Br₆NaRb₂Tl (P2₁/c) by r2SCAN+rVV10 -> formation enthalpy -1.42 eV atom⁻¹
Ge₅La₅Si₂ (C2/m) by r2SCAN -> formation enthalpy -0.83 eV atom⁻¹
Au₆Hf₂Zr (C2/m) by r2SCAN -> formation enthalpy -0.56 eV atom⁻¹
Ag4ZnAl3 (I4/mmm) by r2SCAN -> formation enthalpy 0.01 eV atom⁻¹
ReO2Cl3 (Pnnm) by r2SCAN+rVV10 -> formation enthalpy -1.17 eV atom⁻¹
Ca6Ag5Si (Cmmm) by r2SCAN -> formation enthalpy -0.32 eV atom⁻¹
Fr2NaAu2 (C2/c) by r2SCAN -> formation enthalpy -0.25 eV atom⁻¹
AsHgP (C2) by r2SCAN+rVV10 -> formation enthalpy 0.10 eV atom⁻¹